Simulation summary

1. Ir4Si5 [P-4c2]: G0W0@r2SCAN computed G₀W₀ gap 0.61 eV